{"compound": "barium manganese gallium germanide BaMnGa2Ge", "space_group": "P2/m", "system": "In_Ga, 1 out of 12", "method": "HSE06 hybrid DFT", "substitution energy [eV]": 0.52}
{"compound": "MoCo3", "space_group": "I4/mmm", "system": "neutral Mo vacancy, 32-atom cell, Mo-rich", "method": "r2SCAN meta-GGA", "formation energy [eV]": 1.94}